formula	space group	system	theory	remark	calculated energy band gap [eV]	expt.
tetragonal AgCdAlTe3	I-42d, #122	-	HSE	-	1.8	-
monoclinic CaLa2PtO6	P21/c, #14	-	r²SCAN	-	2.8	-
trigonal ZnHfN2	P3m1, #156	-	HSE	-	3.4	-
monoclinic Ca3Zn2P4	C2/m, #12	-	r²SCAN	-	0.0	-
InGa2AlO6	C2/c	-	DD-RSH-CAM with spin-orbit coupling	-	5.4	-
dolomite-type BaTi(BO3)2	R-3, #148	-	HSE	-	4.2	-
orthorhombic Th6PtC4	Cmcm, #63	-	HSE	-	0.0	-
Cd2ZnTe3	Cc	-	DD-r2SCANH with spin-orbit coupling	-	1.7	-
Mg2RuH6	Fm-3m	start: r²SCAN	GW (G0W0 from r2SCAN)	-	4.8	-
monoclinic Ca4SmO(BO3)3	Cm, #8	-	HSE	4f levels left out	6.2	-
tetragonal Pb4Zr3TiO12	I4mm, #107	-	HSE	-	3.3	-
trigonal AlGeO3	P-31m, #162	-	HSEsol	-	5.2	-
MgZn4O5	P3m1	-	r2SCANh	-	2.4	Zn0.8Mg0.2O (alloy, wurtzite, P63mc): optical gap 3.75 eV (film, 300 K, nominal composition, Mg fraction 0.1725 by EDX, Tauc plot of absorption)
cubic GdPt3	Pm-3m, #221	-	r²SCAN	-	0.0	-
rhombohedral CaPtF6	R-3, #148	-	HSE	-	5.0	-
monoclinic BaAs2	Pc, #7	-	an optimally tuned hybrid with spin-orbit coupling	-	0.8	-
monoclinic Zn2Sn2SbP3	C2, #5	-	DD-r2SCANH with spin-orbit coupling	-	1.0	-
K3Tl(TeO3)2	P-3	-	HSE	-	3.8	-
tetragonal BaAgTeF	P4/nmm, #129	-	r2SCAN+rVV10	-	2.1	-
monoclinic Sc2ZnSi2	C2/m, #12	-	r²SCAN	-	0.0	-
ilmenite-type LiNbO3	-	-	DD-RSH-CAM with spin-orbit coupling	-	6.8	LiNbO3 (R3c): band gap 4.0 eV (approximate value)
Y4ZnGa3	Imm2	-	revTPSS	-	0.0	-
monoclinic NaInCl4	C2/m, #12	start: r²SCAN	GW (G0W0 from r2SCAN)	-	6.0	-
BeI2	Ibam	-	HSE06+D3	-	4.7	-